Computed values

crystal & space group & functional & remark & result \\
\hline
NbMoInC & P-3m1 & SevenNet-l3i5 (machine-learned potential) & without LO-TO splitting & top optical phonon 543 cm-1 \\
Tl$_{2}$Ti$_{2}$O$_{7}$ & C2/m & DD-r2SCANH & - & calculated band gap 3.72 eV \\
Zr4B3C & Pm-3m & PET-OMAD-S (machine-learned potential) & - & bulk modulus 168 GPa \\
ScPb2TaO6 & I4/m & SevenNet-l3i5 (machine-learned potential) & - & volume 13.7 Å³/atom \\